First-principles data

Q: What does r2SCAN give for BaPt (P6_3/mmc)?
A: The formation energy is -0.9 eV/atom.